1. RhCuSn4 in I41/amd: r2SCAN meta-GGA average QTAIM atomic volume of Rh 20.9 Å^3, average QTAIM atomic volume of Cu 15.7 Å^3, average QTAIM atomic volume of Sn 23.1 Å^3
2. La7NiRh4 in Cm: r2SCAN meta-GGA average QTAIM atomic volume of La 25.6 Å^3, average QTAIM atomic volume of Ni 26.3 Å^3, average QTAIM atomic volume of Rh 31.2 Å^3
3. MgVZn6 in P4/mmm: r2SCAN meta-GGA average QTAIM atomic volume of Mg 5.7 Å^3, average QTAIM atomic volume of V 12.2 Å^3, average QTAIM atomic volume of Zn 16.8 Å^3
4. VCr2Si in P42/mmc: r2SCAN meta-GGA average QTAIM atomic volume of V 9.9 Å^3, average QTAIM atomic volume of Cr 11.0 Å^3, average QTAIM atomic volume of Si 15.1 Å^3